Simulation summary

Within r2SCAN, an O atom (bonded to 2 In and 2 Zn; 2.82 Å from the defect) at an O vacancy holding one H (charge +1; as H on metal; the missing O was bonded to 1 In, 1 Ga and 2 Zn; nearest metals Ga at 1.9 Å, Zn at 2.0 Å, In at 2.3 Å, Zn at 2.6 Å and Ga at 3.5 Å) in underdense amorphous InGaZnO4 of density 5.53 g/cm³ (remark: not checked against measurements; a learned potential made the glass; without the cell's charged background, about 0.2 eV higher per unit of positive charge; with the core hole its sign may differ) is found to have an initial-state O 1s binding-energy shift (relative to its element's mean in the defect-free film) of 0.75 eV and an initial-state O 1s binding-energy shift (relative to the same atom without the defect) of 0.38 eV.